Computed values

Compound & Space group & System & Theory & Nearest-neighbor distance averaged over all atoms [Å] & Film thickness t from the outermost nuclear positions [Å] & Closest atom–atom distance [Å] \\
\hline
Au (001) & - & slab thickness = 12.2 Å & PBEsol & 2.868 & 10.12 & 2.861 \\
rock salt TaC (110) & Fm-3m, #225 & slab thickness = 4.7 Å & r²SCAN & 2.175 & 3.169 & 2.115 \\
carobbiite (KF) & - & (001) surface plane, slab thickness = 13.5 Å & PBE & 2.693 & 10.85 & 2.683 \\
rhombohedral In5P4As (11-20) & R3m, #160 & slab thickness = 4.2 Å & PBE & 2.526 & 2.893 & 2.510 \\